amorphous In-Ga-Zn oxide (In:Ga:Zn = 3:1:1), In atom (neighbours O at 2.06, 2.06, 2.10, 2.13 and 2.33 Å; nearest metal Ga at 3.00 Å), defect-free, quenched sample 5
functional: r²SCAN ΔSCF
remark: not checked against measurements; a learned potential made the glass
core-electron binding energy shift ΔCEBE of In 3d from the In mean in the defect-free film: -0.06 eV

amorphous InGaZnO4 of low density (4.75 g/cm³), In atom (neighbours O at 2.09, 2.13, 2.18 and 2.24 Å; H at 1.79 Å; nearest metal Ga at 2.99 Å; 1.79 Å from the defect) at an O vacancy holding two H (charge 0; as two H on metals; the missing O was bonded to 2 In, 1 Ga and 1 Zn; nearest metals In at 2.0 Å, Ga at 2.3 Å, Zn at 2.6 Å, In at 2.6 Å and Zn at 3.5 Å)
functional: LAK ΔSCF on r²SCAN geometries
remark: not checked against measurements; a learned potential made the glass; includes a lasting rearrangement of the glass
core-electron binding energy shift ΔCEBE of In 3d from the In mean in the defect-free film: 0.35 eV

a-InGaZnO (In:Ga:Zn = 4:1:1), nearest metal to an H on metal at an O vacancy holding one H (charge +1)
functional: LAK ΔSCF on r²SCAN geometries
remark: not checked against measurements; a learned potential made the glass; without the cell's charged background, about 0.2 eV higher per unit of positive charge; some sites include a lasting rearrangement of the glass
In 3d BE shift vs. the defect-free film's In mean (average of 14 In sites): 0.19 eV
In 3d BE shift vs. the defect-free film's In mean (lowest of 14 In sites): -0.09 eV
In 3d core-level shift (CLS) from the mean In 3d BE of the defect-free film, maximum across the 14 sites that are In: 0.54 eV
In 3d core-level shift (CLS) from the mean In 3d binding energy of the defect-free film, averaged over the 6 sites with 4 O and 1 H nearest neighbours: 0.18 eV
In 3d core-level shift (CLS) from the mean In 3d binding energy of the defect-free film, averaged over the 8 sites with 5 O and 1 H nearest neighbours: 0.20 eV

a-In-Zn-O (cation ratio In:Zn = 1:3), In atom (with a share of the trapped electrons; neighbours O at 2.14, 2.15, 2.26 and 2.42 Å; nearest metal In at 2.84 Å; 2.02 Å from the defect) at an O vacancy holding one H (charge -1; as H on metal; the missing O was bonded to 3 In and 1 Zn; nearest metals In at 1.6 Å, In at 2.0 Å, Zn at 2.3 Å, In at 2.7 Å and In at 3.6 Å)
functional: r²SCAN ΔSCF
remark: not checked against measurements; a learned potential made the glass; it may ionize in a larger cell; metals trap two of the electrons, and in HSE06 such forms are almost never as stable as charge +1; without the cell's charged background, about 0.2 eV higher per unit of positive charge
core-electron binding energy shift ΔCEBE of In 3d from the In mean in the defect-free film: -0.56 eV

zinc-blende indium phosphide, P self-interstitial, charge +3, atom: In with 4 P at 2.54 to 2.83 Å, 5.2 Å from the defect
functional: PBEsol ΔSCF on r²SCAN geometries
remark: such values missed their lab check, which had only other elements; one k-point can split like atoms by about 0.3 eV; less sure, as charge may have moved towards the hole
In 3d core-level shift relative to the perfect crystal: 0.69 eV

amorphous In-Ga oxide (In:Ga = 1:1), In atom (with a share of the trapped electrons; neighbours O at 2.11, 2.16, 2.19 and 2.44 Å; nearest metal Ga at 2.57 Å; 1.87 Å from the defect) at an O vacancy with one H 2.4 Å away (charge -1; as H on metal; the missing O was bonded to 1 In and 2 Ga; the metals nearest to the vacant site are Ga at 1.3 Å, In at 1.9 Å, Ga at 2.2 Å, Ga at 3.6 Å and In at 3.6 Å)
functional: HSE06 ΔSCF on r²SCAN geometries
remark: not checked against measurements; a learned potential made the glass; metals trap two of the electrons, and in HSE06 such forms are almost never as stable as charge +1; without the cell's charged background, about 0.2 eV higher per unit of positive charge
core-electron binding energy shift ΔCEBE of In 3d from the In mean in the defect-free film: -0.51 eV

a-In-Ga-O (cation ratio In:Ga = 2:1), In atom (neighbours O at 2.16, 2.19, 2.24, 2.24 and 2.29 Å; H at 1.89 Å; nearest metal In at 3.29 Å; 1.89 Å from the defect) at an O vacancy holding one H (charge +1; as H on metal; the missing O was bonded to 4 In; nearest metals In at 2.0 Å, In at 2.2 Å, In at 2.3 Å, In at 2.6 Å and In at 3.6 Å)
functional: r²SCAN ΔSCF
remark: not checked against measurements; a learned potential made the glass; without the cell's charged background, about 0.2 eV higher per unit of positive charge
core-electron binding energy shift ΔCEBE of In 3d from the In mean in the defect-free film: 0.09 eV

amorphous In-Ga-Zn oxide (In:Ga:Zn = 1:2:1), In atom (with a share of the trapped electrons; neighbours O at 2.11, 2.22 and 2.59 Å; nearest metal Zn at 2.64 Å; 3.1 Å from the defect) at interstitial H (charge -1; as a hydroxyl; nearest metals In at 2.6 Å, In at 2.6 Å, Ga at 2.7 Å, Ga at 2.8 Å and Ga at 3.0 Å)
functional: r²SCAN ΔSCF
remark: not checked against measurements; a learned potential made the glass; metals trap two of the electrons, and in HSE06 such forms are almost never as stable as charge +1; includes a lasting rearrangement of the glass; without the cell's charged background, about 0.2 eV higher per unit of positive charge
core-electron binding energy shift ΔCEBE of In 3d from the In mean in the defect-free film: 0.35 eV

amorphous HfO2 on amorphous In2O3, In atom (bonded to 5 O at 2.13 to 2.23 Å; 4.7 Å from the defect's centre; 6.1 Å into the amorphous In2O3 from the other interface) at N on O's site with added H (charge +6; 4.6 Å into the amorphous In2O3 from the interface) in a stack
functional: PBEsol ΔSCF on HSE06 geometries
remark: atoms' shifts narrowly missed their lab check; one small model of the interface; includes a wider rearrangement of the stack; an unsure alignment; atoms move off their sites
XPS binding-energy shift of In 3d from the same atom's defect-free value: 0.73 eV
In 3d chemical shift due to initial-state effects, relative to the same atom in the defect-free system: 0.79 eV
final-state component of the In 3d CLS vs. the same atom in the defect-free cell: -0.06 eV

amorphous HfO2 on amorphous InGa3Zn2O8, In atom (bonded to 5 O at 2.04 to 2.34 Å; 2.9 Å from the defect's centre; 3.6 Å into the amorphous InGa3Zn2O8 from the interface) at C on O's site with added H (charge +7; 2.9 Å into the amorphous InGa3Zn2O8 from the interface) in a stack
functional: r²SCAN ΔSCF on HSE06 geometries
remark: atoms' shifts narrowly missed their lab check; one small model of the interface; includes a wider rearrangement of the stack; an unsure alignment; atoms move off their sites
In 3d XPS peak shift toward higher binding energy from the average position inside the amorphous InGa₃Zn₂O₈ before the defect is introduced: 0.68 eV

a-In-Zn-O (cation ratio In:Zn = 5:1), In atom (with a share of the trapped electrons; neighbours O at 2.14, 2.21, 2.22 and 2.32 Å; nearest metal In at 2.85 Å; 2.85 Å from the defect) at interstitial H (charge -1; as a hydroxyl; nearest metals Zn at 2.5 Å, In at 2.6 Å, In at 2.9 Å, In at 2.9 Å and In at 3.0 Å)
functional: r²SCAN ΔSCF
remark: not checked against measurements; a learned potential made the glass; it may ionize in a larger cell; metals trap two of the electrons, and in HSE06 such forms are almost never as stable as charge +1; without the cell's charged background, about 0.2 eV higher per unit of positive charge
core-electron binding energy shift ΔCEBE of In 3d from the In mean in the defect-free film: -0.25 eV

amorphous In-Zn oxide (In:Zn = 1:5), In atom (with a share of the trapped electrons; neighbours O at 2.05, 2.11 and 2.18 Å; nearest metal Zn at 2.73 Å; 1.8 Å from the defect) at an O vacancy (charge 0; the missing O was bonded to 1 In and 3 Zn; nearest metals Zn at 1.7 Å, In at 1.8 Å, Zn at 2.1 Å, Zn at 2.2 Å and Zn at 3.2 Å)
functional: HSE06 ΔSCF on r²SCAN geometries
remark: not checked against measurements; a learned potential made the glass; includes a lasting rearrangement of the glass
core-electron binding energy shift ΔCEBE of In 3d from the In mean in the defect-free film: 0.09 eV

a-InGaZnO (In:Ga:Zn = 3:2:1), In atom (neighbours O at 2.08, 2.12, 2.13, 2.33 and 2.38 Å; H at 1.93 Å; nearest metal In at 3.12 Å; 1.93 Å from the defect) at an O vacancy holding one H (charge +1; as H on metal; the missing O was bonded to 3 In and 1 Ga; nearest metals In at 2.1 Å, In at 2.3 Å, In at 2.3 Å, Ga at 2.4 Å and Ga at 3.7 Å)
functional: HSE06 ΔSCF on r²SCAN geometries
remark: not checked against measurements; a learned potential made the glass; without the cell's charged background, about 0.2 eV higher per unit of positive charge
core-electron binding energy shift ΔCEBE of In 3d from the In mean in the defect-free film: 0.13 eV

amorphous In-Ga oxide (In:Ga = 3:1), metal with a share of the trapped electrons at an O vacancy (charge 0)
functional: LAK ΔSCF on r²SCAN geometries
remark: not checked against measurements; a learned potential made the glass; most sites may ionize in a larger cell; some sites aren't minima in HSE06; some sites include a lasting rearrangement of the glass
In 3d BE shift vs. the defect-free film's In mean (average of 36 In sites): -0.35 eV
In 3d BE shift vs. the defect-free film's In mean (lowest of 36 In sites): -0.72 eV
In 3d core-level shift (CLS) from the mean In 3d BE of the defect-free film, maximum across the 36 sites that are In: 0.17 eV
1σ spread of the In 3d core-level binding-energy shift over 36 sites where that atom is In: 0.20 eV
average In 3d chemical shift for indium bonded to 3 O (5 sites, relative to the mean indium binding energy in the defect-free film): -0.30 eV
average In 3d chemical shift for indium bonded to 4 O (17 sites, relative to the mean indium binding energy in the defect-free film): -0.38 eV

a-InGaZnO (In:Ga:Zn = 1:3:2), In atom (with a share of the trapped electrons; neighbours O at 2.15, 2.20, 2.31 and 2.61 Å; nearest metal In at 2.87 Å; 5.34 Å from the defect) at interstitial H (charge -1; as a hydroxyl; nearest metals Ga at 2.4 Å, Zn at 2.5 Å, In at 2.6 Å, Zn at 2.8 Å and Zn at 2.8 Å)
functional: HSE06 ΔSCF on r²SCAN geometries
remark: not checked against measurements; a learned potential made the glass; metals trap two of the electrons, and in HSE06 such forms are almost never as stable as charge +1; without the cell's charged background, about 0.2 eV higher per unit of positive charge
core-electron binding energy shift ΔCEBE of In 3d from the In mean in the defect-free film: -0.07 eV

amorphous In2O3, In atom (neighbours O at 2.07, 2.18, 2.18, 2.29 and 2.31 Å; H at 1.91 Å; nearest metal In at 3.16 Å; 1.91 Å from the defect) at an O vacancy holding two H (charge 0; as two H on metals; the missing O was bonded to 4 In; nearest metals In at 2.1 Å, In at 2.2 Å, In at 2.4 Å, In at 2.9 Å and In at 3.9 Å)
functional: HSE06 ΔSCF on r²SCAN geometries
remark: not checked against measurements; a learned potential made the glass
core-electron binding energy shift ΔCEBE of In 3d from the In mean in the defect-free film: -0.16 eV

amorphous Al2O3 on amorphous InGaZnO4, In atom (bonded to 4 O at 2.11 to 2.19 Å and 1 S at 2.57 Å; bonded to the added S; 0.8 Å into the amorphous Al2O3 from the interface) at an O vacancy with added S (charge +2; 1.6 Å into the amorphous InGaZnO4 from the interface) in a stack
functional: HSE06 ΔSCF
remark: atoms' shifts narrowly missed their lab check; one small model of the interface; the band offset between the layers probably has the wrong sign
In 3d XPS peak shift toward higher binding energy from the average position inside the amorphous InGaZnO₄ before the defect is introduced: 0.69 eV

a-In-Ga-O (cation ratio In:Ga = 1:2), In atom (with a share of the trapped electrons; neighbours O at 2.18, 2.21, 2.25 and 2.56 Å; nearest metal In at 3.06 Å; 3.71 Å from the defect) at interstitial H (charge -1; as a hydroxyl; nearest metals Ga at 2.4 Å, In at 2.8 Å, Ga at 2.9 Å, Ga at 3.1 Å and Ga at 3.4 Å)
functional: HSE06 ΔSCF on r²SCAN geometries
remark: not checked against measurements; a learned potential made the glass; metals trap two of the electrons, and in HSE06 such forms are almost never as stable as charge +1; without the cell's charged background, about 0.2 eV higher per unit of positive charge
core-electron binding energy shift ΔCEBE of In 3d from the In mean in the defect-free film: -0.52 eV

a-In-Zn-O (cation ratio In:Zn = 1:1), In atom (with a share of the trapped electrons; neighbours O at 2.09, 2.38, 2.38, 2.39 and 2.48 Å; nearest metal Zn at 2.75 Å; 2.98 Å from the defect) at interstitial H (charge -1; as a hydroxyl; nearest metals Zn at 2.4 Å, Zn at 2.5 Å, Zn at 2.8 Å, Zn at 2.8 Å and Zn at 2.8 Å)
functional: HSE06 ΔSCF on r²SCAN geometries
remark: not checked against measurements; a learned potential made the glass; it may ionize in a larger cell; metals trap two of the electrons, and in HSE06 such forms are almost never as stable as charge +1; without the cell's charged background, about 0.2 eV higher per unit of positive charge
core-electron binding energy shift ΔCEBE of In 3d from the In mean in the defect-free film: -0.70 eV

amorphous In-Zn oxide (In:Zn = 2:1), In atom (with a share of the trapped electrons; neighbours O at 2.08, 2.25, 2.36 and 2.49 Å; nearest metal Zn at 2.76 Å; 1.8 Å from the defect) at an O vacancy with one H 4.4 Å away (charge -1; as H on metal; the missing O was bonded to 2 In and 2 Zn; the metals nearest to the vacant site are In at 1.8 Å, In at 2.0 Å, Zn at 2.2 Å, Zn at 3.2 Å and In at 3.5 Å)
functional: HSE06 ΔSCF on r²SCAN geometries
remark: not checked against measurements; a learned potential made the glass; the structure isn't a minimum in HSE06; it may ionize in a larger cell; metals trap two of the electrons, and in HSE06 such forms are almost never as stable as charge +1; without the cell's charged background, about 0.2 eV higher per unit of positive charge
core-electron binding energy shift ΔCEBE of In 3d from the In mean in the defect-free film: -0.34 eV